{"formula": "m-ZrO₂", "case": "Si(Zr)-V(O) pair, charge +1, spin 1/2, on the O site with 3 Zr at a mean 2.09 Å, about C1 symmetry, nucleus: Zr with 6 O at 2.04 to 2.35 Å, 3.82 Å from the atom with the most spin", "xc": "r²SCAN on HSE06 geometries", "remark": "not checked against measurements; this charge is never the stable one", "CQ(⁹¹Zr) [MHz]": -59.8}